Mg₅SbZn₃S₉ (P1), middle pair by r2SCAN meta-GGA (remark: doubtful: the cell, or its vacuum, may be too small for this result) => defect–defect interaction energy (negative if attractive) -0.183 eV
MgIn₂VO₆ (R3), neutral In vacancy (site 2 of 2), 40-atom cell by r²SCAN+D3(BJ)-ATM (remark: doubtful: the cell's symmetry or starting geometry may have kept it from a lower structure) => density of states within about 0.4 eV of the Fermi energy 0.114 states/eV per atom, spin polarization near the Fermi level 72.86 %
InGaAl2Sb4 (P-42m), neutral Sb vacancy, 32-atom cell by DFT (PBEsol) => density of states within about 0.4 eV of the Fermi energy 0.385 states/eV per atom
CaMn₂Bi₂ (P3̄m1), neutral Mn vacancy, 30-atom cell, from the pure elements by MACE-MPA-0 (machine-learned potential) => energy of formation -0.55 eV
Ti₃CS (Cmcm), neutral C vacancy, 30-atom cell, from the pure elements by DFT (PBEsol) => energy of formation 2.24 eV
TiIrSi (P-6m2) by DFT-LDA => V/N 13.8 A^3/atom
TaCo₂In (Fm3̄m), (110) face, 8.6 Å film by mBEEF (remark: doubtful) => work function 4.69 eV
Ag₈Al (I4/mmm), (100) face, 8.5 Å film by HISS => density of states within about 0.2 eV of the Fermi energy 0.266 states/eV per atom
AuZn (P2₁3) by r2SCAN meta-GGA => cell length a 5.027 Å
HfMn₃Pt₁₂ (P4/mmm), neutral Pt vacancy (site 3 of 5), 32-atom cell, from the pure elements by SevenNet-l3i5 (machine-learned potential) => energy of formation 1.71 eV
altaite (PbTe), Sn atom occupying a Pb lattice site, 1 in 16 by r2SCAN meta-GGA => cell length a 6.527 Å, average of the 6 shortest interatomic distances from the doping site 3.225 Å, ΔV_atom/V_atom -0.417 %
tetragonal PbTiO3 (P4mm), Ta substituting for Pb, 1 in 8 by r2SCAN meta-GGA (remark: doubtful) => M_tot per cell 0.111 μB, largest single-site spin moment (m_max) 0.013 μB
RbKMg₂H₆ (P4/mmm), Cs atom occupying a K lattice site, 1 in 4 by rev-vdW-DF2 (remark: doubtful: it includes the strain energy of another functional's geometry) => ΔE_sub 0.48 eV
In₂ScAg₂Pd (I4/mmm) by HSE06 hybrid DFT (remark: doubtful: it includes the strain energy of another functional's geometry) => formation enthalpy -0.41 eV per atom
Y₂In₃Al₃N₈ (P4̄) by r2SCAN meta-GGA => theoretical widest band gap in the vicinity of the Fermi level 1.502 eV, theoretical highest occupied to lowest unoccupied eigenvalue gap 1.502 eV
Zr2TiAu (P4/mmm) by EAM (force field) => Hill-averaged shear modulus GH 27.15 GPa, aggregate Young's modulus Y (VRH) 75.57 GPa, stiffness matrix element C11 166.0 GPa, stiffness matrix element C12 78.09 GPa, stiffness matrix element C13 109.0 GPa, stiffness matrix element C33 125.9 GPa
TaV₃O₁₀ (P4̄m2), N atom occupying an O lattice site (next to 1 V), 5% N by r²SCAN+D3(BJ) => M_tot per cell 1 μB, largest single-site spin moment (m_max) 0.552 μB
MgAuIn (F-43m), Sn substituting for In, 1 in 16 by HSE06 hybrid DFT (remark: doubtful) => density of states within about 0.4 eV of the Fermi energy 0.390 states/eV per atom
K₂BaPtO₄ (I4̄m2), Bi atom occupying a Pt lattice site, 1 in 4 by TM => density of states within about 0.4 eV of the Fermi energy 0.803 states/eV per atom
Ir2CoAl4 (R-3m), (0001) surface, 19.9 Å film by WC => density of states within about 0.2 eV of the Fermi energy 0.514 states/eV per atom
CuGa2PSe2 (I-4m2) by DD-RSH-CAM => theoretical E_gap 1.58 eV
LiBa₅Nb₄O₁₅ (R3̄m), neutral interstitial Nb, 25-atom cell, from the pure elements by r²SCAN+rVV10 => energy of formation 3.46 eV
Cu₂AgAuGa₄O₈ (C2/m) by PBE0+SOC => mixing enthalpy with respect to R3̄m AgAu₃Ga₄O₈ and R3̄m Cu₃AgGa₄O₈ 0.867 meV atom⁻¹
Y₅Bi₄Se (I4/m) by DFT (PBEsol) => formation enthalpy -1.13 eV per atom
Cd₄S₃Se (P3m1), Al atom occupying a Cd lattice site (site 2 of 4), 6.25% Al by DFT (PBEsol) => theoretical widest band gap in the vicinity of the Fermi level 0.952 eV, theoretical highest occupied to lowest unoccupied eigenvalue gap 0.000 eV
Ta₅W₄Mo (P4/mmm), (101) face, 12.6 Å film by r2SCAN meta-GGA => mean NN distance 2.704 Å, z_max − z_min of the slab's atomic positions 11.67 Å, closest atom–atom distance 2.568 Å
Nb₂Ge (I4/mcm), Zr atom occupying a Nb lattice site, 1 in 16 by DFT (PBEsol) => density of states within about 0.4 eV of the Fermi energy 0.702 states/eV per atom
Ag4TiTe4 (I-42m), Sb substituting for Ti, 1 in 4 by r2SCAN meta-GGA => cell length a 6.432 Å, unit cell dimension c 12.98 Å, average of the 4 shortest interatomic distances from the doping site 2.959 Å, ΔV_atom/V_atom 1.445 %
TiNb₂Mo₃ (P4/mmm), (110) face, 6.7 Å film by PET-OMat-S (machine-learned potential) => surface energy per unit area 2.35 J/m2
Cd₅Se₃Te₂ (I4̄m2), (100) face, 6.6 Å film by r2SCAN meta-GGA => CBM depth below vacuum 3.95 eV
Sc₄SnSbTe₂ (P2/m), Br atom occupying a Te lattice site (site 1 of 2), 25% Br by r2SCAN meta-GGA => cell length a 7.190 Å, b lattice parameter 4.151 Å, unit cell dimension c 7.235 Å, average of the 6 shortest interatomic distances from the doping site 3.032 Å, ΔV_atom/V_atom -0.668 %
CsAg₃Te₂ (C2/m) by r2SCAN meta-GGA => bulk modulus 12 GPa